- amorphous In-Ga oxide (In:Ga = 1:5), Ga atom (bonded to 4 O; 3.86 Å from the defect) at interstitial H (charge -1; as H on metal; nearest metals Ga at 1.6 Å, In at 2.1 Å, Ga at 3.0 Å, Ga at 3.0 Å and Ga at 3.3 Å): r²SCAN (remark: such values missed their lab check; a learned potential made the glass; usually not the lowest form at this charge) quadrupole coupling C_Q of ⁷¹Ga 10.2 MHz, field-gradient asymmetry η 0.36
- amorphous Ga2O3 (a-Ga2O3), Ga atom (bonded to 6 O at 1.90 to 2.26 Å), quenched structure 6, no defects: r2SCAN with semicore states (remark: such values missed their lab check; a learned potential made the glass) quadrupole coupling C_Q of ⁷¹Ga -16.5 MHz
- amorphous Ga-Zn oxide (Ga:Zn = 5:1), Ga atom (bonded to 5 O; 3.91 Å from the defect) at an O vacancy (charge +2; the missing O was bonded to 3 Ga; nearest metals Ga at 1.9 Å, Ga at 2.6 Å, Ga at 2.8 Å, Ga at 3.0 Å and Ga at 3.0 Å): HSE06 on r2SCAN geometries (remark: such values missed their lab check; a learned potential made the glass; includes a lasting rearrangement of the glass) quadrupole coupling C_Q of ⁷¹Ga -10.4 MHz
- In-Ga-Zn oxide (amorphous, 1:4:1 metal atomic ratio), Ga atom (bonded to 5 O; 3.86 Å from the defect) at an O vacancy (charge +2; the missing O was bonded to 3 Ga; nearest metals Ga at 1.6 Å, Ga at 2.3 Å, Ga at 3.0 Å, Ga at 3.2 Å and Ga at 3.3 Å): HSE06 on r2SCAN geometries (remark: such values missed their lab check; a learned potential made the glass; includes a lasting rearrangement of the glass) quadrupole coupling C_Q of ⁷¹Ga 23.0 MHz